Simulation summary

Calculations on (cyclopentadienyl)tris(dimethylamido)hafnium adsorbed on a full inhibitor layer of trimethoxy(propyl)silane (bound by Si(nPr)(OMe)3 + H* → SiC5H13O2* + CH4O; 2.8 per nm²) on amorphous SiO2 with 4.1 OH per nm² (1.45 nm² cell, gas at 10 Pa) with transition-state theory on ωB97M-V//r2SCAN+rVV10 (remark: not checked against measurements; one patch of a glass that a learned potential made; the slab has a lower form; with estimated vibrations) yield a base-10 logarithm of the equilibrium fractional coverage of the intact adsorbate at 250 °C, without reactions of -8.4.